We ran LDA on rubidium hexachlorostannate (Rb₂SnCl₆) in #225 and found that its density is 3.603 g/cm³, its mean distance to the nearest neighbour is 2.650 Å, its lattice constant a is 9.747 Å and its mean distance from the Rb site to its 12 nearest neighbours is 3.446 Å. Experimentally, it has a = 10.12 Å (K2PtCl6 type (J11)).